DFT results

DFT-r2SCAN gives a C vacancy near the interface of nitrided SiO2 on the polar faces of 4H-SiC (5.8 Å into the 4H-SiC from interface 2, the C face, (000-1), of 4H-SiC against nitrided SiO2, at a site bonded to 4 Si) (remark: one site in one model; the same calculation in HSE06 missed its lab check) a defect level (+2/+1) above E<sub>V</sub> of 4H-SiC of 1.13 eV, a defect level (+1/0) above E<sub>V</sub> of 4H-SiC of 1.38 eV and a defect level (0/-2) above E<sub>V</sub> of 4H-SiC of 2.34 eV.